Simulation summary

compound  symmetry  theory  direct absorption edge (α = 1 μm⁻¹) [eV]  calculated offset of the absorption onset above the band gap [eV]  direct absorption edge (α = 10 μm⁻¹) [eV]  direct optical absorption coefficient α at λ = 589 nm [per μm]  ideal solar conversion efficiency of a 0.5 micron thick PV cell without phonon-assisted absorption [%]
C11H11N3O  P-1  r2SCAN+rVV10 shifted to the HSE06 gap  4.64  0.08  4.92  0.00  0.0